Computed values

ordered W₀.₅Mo₀.₅Se₀.₅Te₁.₅ in No. 31 was studied in HSEsol, where its calculated E_gap equals 1.18 eV.

Within OFR2, TeSe in No. 19 (remark: doubtful) is found to have a mean density of states in a window of roughly ±0.4 eV centred on EF of 0.404 states/eV per atom.

Within GAM, a thin (010)-oriented layer of palladium telluride Pd₃Te₂ (t ≈ 11 Å, outermost Te atoms replaced with Se) is found to have a calculated E_gap of 0.00 eV.

the potassium sodium yttrium bromide KNa₂YBr₆ in No. 146 was studied in PET-MAD-S 1.6 (machine-learned potential), where its C44 equals 7.97 GPa, its highest Gamma-point phonon wavenumber of the calculated cell equals 197.4 1/cm, its Poisson's ratio (Voigt–Reuss–Hill average) equals 0.328, its aggregate compressional wave velocity VP equals 2.748 km/s, its aggregate shear-wave velocity VS equals 1.389 km/s and its Debye characteristic temperature from elastic data equals 144.2 K.